Computed values

We ran HSE06 on a near-interface O vacancy in the nitrided SiO$_{2}$/4H-SiC system on the polar (0001) and (000-1) faces (4.6 Å into the amorphous SiO2 from interface 1, the Si face, (0001), of 4H-SiC against nitrided SiO2, at a site bonded to 2 Si) (remark: one site in one model; shallow levels aren't counted) and found that its thermodynamically stable charge state over the entire 4H-SiC band gap is 0.00 e.
When wurtzite-type GaN with erbium substituted on 4.17% of the cation sites (stress-free, one quasi-random Ga46Er2N48 cell, uniform polarization reversal through the layered hexagonal structure) is calculated with r2SCAN+rVV10 (remark: 4f levels left out), the volume per cation at the transition state is 22.59 Å^3, the c/a (TS) is 1.411 and the calculated electronic band gap (at the transition state) is 1.83 eV.
We ran HSE06+rVV10 on r2SCAN+rVV10 geometries on single Bi atom on freestanding GaS monolayer with one S vacancy in the top S layer (remark: not checked against measurements; may not be converged) and found that its through-layer migration barrier for an atom landing on the upper face, relative to its landing site is 4.36 eV and its E$_{a}$ for penetration of the sheet from below, from the landing site is 1.88 eV.
We ran transition-state theory on rev-vdW-DF2//r2SCAN+rVV10 on the reaction HfCp2Cl2 → Hf(C5H5)Cl2* + C5H5* (with further changes of bonds; HfCp2Cl2 = dichlorobis(cyclopentadienyl)hafnium) on bare TiSi$_{2}$ (C54) (001) (1.57 nm² cell, gas at 10 Pa) (remark: this method missed its lab check on sticking probabilities; a higher saddle may lie on the way; other bonds change too; the adsorbed molecule has a nearly broken bond; the saddle may be that of another motion; the slab has a lower form) and found that its log10 of the net turnover frequency in s⁻¹ at 150 °C, neglecting competing reactions is 4.1, its log10 of the net turnover frequency in s⁻¹ at 250 °C, neglecting competing reactions is 4.1, its log10 of the net turnover frequency in s⁻¹ at 350 °C, neglecting competing reactions is 4.0 and its log10 of the net turnover frequency in s⁻¹ at 450 °C, neglecting competing reactions is 3.8.